Computed values

Within transition-state theory on r2SCAN+rVV10, the reaction O-[C4H12NSi]* + MoO2(acac)2 → O-MoO(acac)2(O[C4H12NSi])* (MoO2(acac)2 = bis(acetylacetonato)dioxomolybdenum) at a full inhibitor layer of bis(dimethylamino)dimethylsilane (bound by SiMe2(NMe2)2 + H* → SiC4H12N* + C2H7N; 1.8 per nm²) on amorphous Al<sub>2</sub>O<sub>3</sub> surface with an OH density of 7.2 nm⁻² (1.11 nm² cell, gas at 10 Pa) (remark: not checked against measurements; crowded by its periodic images; one patch of a glass that a learned potential made; the slab has a lower form; with estimated vibrations) is found to have a log10 of the site-normalized net reaction rate in s⁻¹ at 150 °C, with competing channels neglected of -25.9, a log10 of the site-normalized net reaction rate in s⁻¹ at 250 °C, with competing channels neglected of -21.9 and a log10 of the site-normalized net reaction rate in s⁻¹ at 350 °C, with competing channels neglected of -19.1. Within transition-state theory on rev-vdW-DF2//r2SCAN+rVV10, the reaction [C2H5O]* + HfCl4 → Cl* + [C2H5O]HfCl3 at a full inhibitor layer of ethanol (bound by EtOH → C2H5O* + ½ H2; 6.7 per nm²) on clean (100)-oriented TiN surface (1.78 nm² cell, gas at 10 Pa) (remark: not checked against measurements; from a constrained structure, not a true saddle; in the adsorbed product the ligand only bridges to the surface; the constraint may raise the top; with estimated vibrations) is found to have a log10 of the site-normalized net reaction rate in s⁻¹ at 150 °C, with competing channels neglected of -20.5, a log10 of the site-normalized net reaction rate in s⁻¹ at 250 °C, with competing channels neglected of -16.8 and a log10 of the site-normalized net reaction rate in s⁻¹ at 350 °C, with competing channels neglected of -14.2. Within transition-state theory on optB88-vdW//r2SCAN+rVV10, the reaction C2H5S* + H2 → C2H6S + H* at a full inhibitor layer of diethyl sulfide (bound by Et2S → C2H5S* + C2H5*; 2.5 per nm²) on bare Ru(0001) surface (1.57 nm² cell, gas at 10 Pa) (remark: r2SCAN+rVV10 missed its lab check on layers' densities and losses; a bond of the adsorbed molecule is much longer than in the gas; the loss may only thin the layer; the reference surface relaxed to a lower form) is found to have a log10 of the site-normalized net reaction rate in s⁻¹ at 150 °C, with competing channels neglected of -11.3, a log10 of the site-normalized net reaction rate in s⁻¹ at 250 °C, with competing channels neglected of -7.7, a log10 of the site-normalized net reaction rate in s⁻¹ at 350 °C, with competing channels neglected of -5.3 and a log10 of the site-normalized net reaction rate in s⁻¹ at 450 °C, with competing channels neglected of -3.7. Within transition-state theory on rev-vdW-DF2//r2SCAN+rVV10, the reaction Si-H* + RuCp2 → Si-Ru(C5H5)* + CpH (RuCp2 = bis(cyclopentadienyl)ruthenium) on β-Si<sub>3</sub>N<sub>4</sub>(0001) surface terminated with 6.0 Si-H and 6.0 NH groups per nm² (1.50 nm² cell, gas at 10 Pa) (remark: this method missed its lab check on sticking probabilities; a lower path may exist) is found to have a log10 of the site-normalized net reaction rate in s⁻¹ at 150 °C, with competing channels neglected of -23.6, a log10 of the site-normalized net reaction rate in s⁻¹ at 250 °C, with competing channels neglected of -19.1, a log10 of the site-normalized net reaction rate in s⁻¹ at 350 °C, with competing channels neglected of -16.0 and a log10 of the site-normalized net reaction rate in s⁻¹ at 450 °C, with competing channels neglected of -13.8. Within transition-state theory on r2SCAN+rVV10, the reaction O-[C3H9Si]* + MoO2Cl2 → O-MoO2Cl* + [C3H9Si]Cl at a full inhibitor layer of (dimethylamino)trimethylsilane (bound by SiMe3(NMe2) + H* → SiC3H9* + C2H7N; 3.1 per nm²) on hydroxylated monoclinic HfO<sub>2</sub>(-111) surface with 2.3 terminal and 2.3 bridging OH groups per nm² (1.31 nm² cell, gas at 10 Pa) (remark: not checked against measurements; an unconfirmed saddle; with estimated vibrations) is found to have a log10 of the site-normalized net reaction rate in s⁻¹ at 250 °C, with competing channels neglected of -6.9, a log10 of the site-normalized net reaction rate in s⁻¹ at 400 °C, with competing channels neglected of -5.8 and a log10 of the site-normalized net reaction rate in s⁻¹ at 550 °C, with competing channels neglected of -5.0. Within transition-state theory on rev-vdW-DF2//r2SCAN+rVV10, the reaction Ru(chd)(CO)3 → Ru(CO)3* + chd* (Ru(chd)(CO)3 = tricarbonyl(1,3-cyclohexadiene)ruthenium) at a full inhibitor layer of butanethiol (bound by BuSH → C4H9S* + ½ H2; 6.1 per nm²) on bare Cu(111) surface (1.48 nm² cell, gas at 10 Pa) (remark: not checked against measurements; a surface atom is drawn up, over an unknown barrier; from a constrained structure, not a true saddle; its electronic state is in doubt; the final products' energy is unknown; the top may be a constrained point on the way into the layer; with estimated vibrations) is found to have a log10 of the site-normalized net reaction rate in s⁻¹ at 150 °C, with competing channels neglected of -40.7, a log10 of the site-normalized net reaction rate in s⁻¹ at 250 °C, with competing channels neglected of -33.3 and a log10 of the site-normalized net reaction rate in s⁻¹ at 350 °C, with competing channels neglected of -28.2. The reaction O-[C3H9Si]* + GaCl3 → O-GaCl2* + [C3H9Si]Cl at a full inhibitor layer of (dimethylamino)trimethylsilane (bound by SiMe3(NMe2) + H* → SiC3H9* + C2H7N; 2.8 per nm²), less one molecule per cell, on amorphous SiO2 with 4.1 OH per nm² (1.45 nm² cell, gas at 10 Pa) was studied in transition-state theory on r2SCAN+rVV10 (remark: not checked against measurements; one patch of a glass that a learned potential made; the slab has a lower form; with estimated vibrations), where its log10 of the site-normalized net reaction rate in s⁻¹ at 150 °C, with competing channels neglected equals -6.7, its log10 of the site-normalized net reaction rate in s⁻¹ at 250 °C, with competing channels neglected equals -5.4 and its log10 of the site-normalized net reaction rate in s⁻¹ at 350 °C, with competing channels neglected equals -4.7. Within transition-state theory on rev-vdW-DF2//r2SCAN+rVV10, the reaction C12H28NSi* → CH2* + C11H26NSi* at a full inhibitor layer of (dimethylamino)dimethyl(octyl)silane (bound by SiMe2(nOct)(NMe2) → SiC12H28N* + ½ H2; 2.6 per nm²) on bare Mo(110) (1.54 nm² cell) (remark: r2SCAN+rVV10 missed its lab check on layers' densities and losses; an unconfirmed saddle; faster ways of decomposing weren't searched; the product can fall back, so it assumes a further step that takes 1 s; the products may lie far above their lowest places; with estimated vibrations) is found to have a log10 of the site-normalized net reaction rate in s⁻¹ at 150 °C, with competing channels neglected of -3.2, a log10 of the site-normalized net reaction rate in s⁻¹ at 250 °C, with competing channels neglected of -2.6, a log10 of the site-normalized net reaction rate in s⁻¹ at 350 °C, with competing channels neglected of -2.2 and a log10 of the site-normalized net reaction rate in s⁻¹ at 450 °C, with competing channels neglected of -1.9. Within transition-state theory on r2SCAN+rVV10, the reaction MoO2Br* + H2 → (MoO2Br·H2)* (with its H-H bond parted) on amorphous WO3 with 4.1 OH per nm² (a model of tungsten's native oxide), carrying the product of O-H* + MoO2Br2 → O-MoO2Br* + HBr (1.46 nm² cell, gas at 10 Pa) (remark: not checked against measurements; a spin crossing wasn't calculated; one patch of a glass that a learned potential made; the path was followed in a higher electronic state; the product can fall back, so it assumes a further step that takes 1 s; with estimated vibrations) is found to have a log10 of the site-normalized net reaction rate in s⁻¹ at 150 °C, with competing channels neglected of -17.8, a log10 of the site-normalized net reaction rate in s⁻¹ at 250 °C, with competing channels neglected of -14.0, a log10 of the site-normalized net reaction rate in s⁻¹ at 350 °C, with competing channels neglected of -11.3 and a log10 of the site-normalized net reaction rate in s⁻¹ at 450 °C, with competing channels neglected of -9.9. The reaction [C6H5FN]* + HfCl4 → Cl* + [C6H5FN]HfCl3* at a full inhibitor layer of FC6H4NH2 (bound by FC6H4NH2 → C6H5NF* + ½ H2; 2.7 per nm²) on bare W(110) surface (1.48 nm² cell, gas at 10 Pa) was studied in transition-state theory on optB88-vdW//r2SCAN+rVV10 (remark: not checked against measurements; an unconfirmed saddle; other bonds change too; the product can fall back, so it assumes a further step that takes 1 s; the true top may be higher; with estimated vibrations), where its log10 of the site-normalized net reaction rate in s⁻¹ at 150 °C, with competing channels neglected equals 4.2 and its log10 of the site-normalized net reaction rate in s⁻¹ at 250 °C, with competing channels neglected equals 4.1. The reaction HfCl4 → HfCl3* + Cl* at a full inhibitor layer of aniline (bound by aniline → C6H6N* + H*; 1.7 per nm²) on bare RuO2(110) (1.18 nm² cell, gas at 10 Pa) was studied in transition-state theory on optB88-vdW//r2SCAN+rVV10 (remark: not checked against measurements; an unconfirmed saddle; its electronic state is in doubt; r2SCAN+rVV10's magnetism here may be an artefact; the inhibitors move aside, over an unknown barrier; the product can fall back, so it assumes a further step that takes 1 s; with estimated vibrations), where its log10 of the site-normalized net reaction rate in s⁻¹ at 150 °C, with competing channels neglected equals 2.0, its log10 of the site-normalized net reaction rate in s⁻¹ at 250 °C, with competing channels neglected equals 1.6 and its log10 of the site-normalized net reaction rate in s⁻¹ at 350 °C, with competing channels neglected equals 1.4. Within transition-state theory on ωB97M-V//r2SCAN+rVV10, the reaction Hf(MeCp)2Me(OMe) → Hf(MeCp)2(OMe)* + Me* (opening one of the surface's Si-Si bonds; Hf(MeCp)2Me(OMe) = methoxo(methyl)bis(methylcyclopentadienyl)hafnium) on H-capped silicon (100)-(2×1) surface, one H on each atom of the dimers (1.18 nm² cell, gas at 10 Pa) (remark: r2SCAN+rVV10 missed its lab check on sticking probabilities; from a constrained structure, not a true saddle; the product can fall back, so it assumes a further step that takes 1 s; with estimated vibrations) is found to have a log10 of the site-normalized net reaction rate in s⁻¹ at 150 °C, with competing channels neglected of -12.6, a log10 of the site-normalized net reaction rate in s⁻¹ at 250 °C, with competing channels neglected of -10.9, a log10 of the site-normalized net reaction rate in s⁻¹ at 350 °C, with competing channels neglected of -10.1 and a log10 of the site-normalized net reaction rate in s⁻¹ at 450 °C, with competing channels neglected of -10.9. The reaction Hf(NMe2)4 → C8H23HfN4* + H* (by C-H scission, on the surface's metal atoms; Hf(NMe2)4 = tetrakis(dimethylamido)hafnium) on bare W<sub>2</sub>N(001) isostructural with tetragonal β-Mo<sub>2</sub>N (1.46 nm² cell, gas at 10 Pa) was studied in transition-state theory on r2SCAN+rVV10 (remark: this method missed its lab check on sticking probabilities; its electronic state is in doubt; the slab has a lower form), where its log10 of the site-normalized net reaction rate in s⁻¹ at 150 °C, with competing channels neglected equals 4.1, its log10 of the site-normalized net reaction rate in s⁻¹ at 250 °C, with competing channels neglected equals 4.1, its log10 of the site-normalized net reaction rate in s⁻¹ at 350 °C, with competing channels neglected equals 4.0 and its log10 of the site-normalized net reaction rate in s⁻¹ at 450 °C, with competing channels neglected equals 4.0. Within transition-state theory on r2SCAN+rVV10, the reaction C2H5O* → C2H4O + H* at a full inhibitor layer of ethanol (bound by EtOH → C2H5O* + ½ H2; 5.4 per nm²) on bare Co(0001) (1.47 nm² cell) (remark: this method missed its lab check on layers' densities and losses; the loss may only thin the layer) is found to have a log10 of the site-normalized net reaction rate in s⁻¹ at 150 °C, with competing channels neglected of 3.2, a log10 of the site-normalized net reaction rate in s⁻¹ at 250 °C, with competing channels neglected of 5.1, a log10 of the site-normalized net reaction rate in s⁻¹ at 350 °C, with competing channels neglected of 6.4 and a log10 of the site-normalized net reaction rate in s⁻¹ at 450 °C, with competing channels neglected of 7.4. Within transition-state theory on r2SCAN+rVV10, the reaction O-H* + HfCl4 → O-HfCl3* + HCl on rutile SnO<sub>2</sub>(110) bearing 4.7 on-top (terminal) OH and 4.7 bridging OH per square nanometre (1.29 nm² cell, gas at 10 Pa) (remark: this method missed its lab check on sticking probabilities; sensitive to the slab's thickness) is found to have a log10 of the site-normalized net reaction rate in s⁻¹ at 150 °C, with competing channels neglected of 2.3, a log10 of the site-normalized net reaction rate in s⁻¹ at 250 °C, with competing channels neglected of 3.8, a log10 of the site-normalized net reaction rate in s⁻¹ at 350 °C, with competing channels neglected of 4.1 and a log10 of the site-normalized net reaction rate in s⁻¹ at 450 °C, with competing channels neglected of 4.0. The reaction O-[C3H9Si]* + Ru(EtCp)2 → O-Ru(EtCp)* + [C3H9Si]EtCp (Ru(EtCp)2 = bis(ethylcyclopentadienyl)ruthenium) at a full inhibitor layer of (dimethylamino)trimethylsilane (bound by SiMe3(NMe2) + H* → SiC3H9* + C2H7N; 2.8 per nm²), less one molecule per cell, on wurtzite-phase ZnO(0001) hydroxylated to a coverage of 5.6 bridge-bonded OH per nm² (1.44 nm² cell, gas at 10 Pa) was studied in transition-state theory on r2SCAN+rVV10 (remark: not checked against measurements; from a constrained structure, not a true saddle; the final products' energy is unknown; the polar slab has an unscreened field; with estimated vibrations), where its log10 of the site-normalized net reaction rate in s⁻¹ at 150 °C, with competing channels neglected equals -49.1, its log10 of the site-normalized net reaction rate in s⁻¹ at 250 °C, with competing channels neglected equals -40.0 and its log10 of the site-normalized net reaction rate in s⁻¹ at 350 °C, with competing channels neglected equals -33.8. The reaction Ru(EtCp)2 → C14H17Ru* + H* (by C-H scission; Ru(EtCp)2 = bis(ethylcyclopentadienyl)ruthenium) on bare Ta(110) surface (1.23 nm² cell, gas at 10 Pa) was studied in transition-state theory on r2SCAN+rVV10 (remark: this method missed its lab check on sticking probabilities; assumes that the H is carried off; the adsorbed molecule has a nearly broken bond; with estimated vibrations), where its log10 of the site-normalized net reaction rate in s⁻¹ at 150 °C, with competing channels neglected equals 3.5, its log10 of the site-normalized net reaction rate in s⁻¹ at 250 °C, with competing channels neglected equals 4.1, its log10 of the site-normalized net reaction rate in s⁻¹ at 350 °C, with competing channels neglected equals 4.1 and its log10 of the site-normalized net reaction rate in s⁻¹ at 450 °C, with competing channels neglected equals 4.1.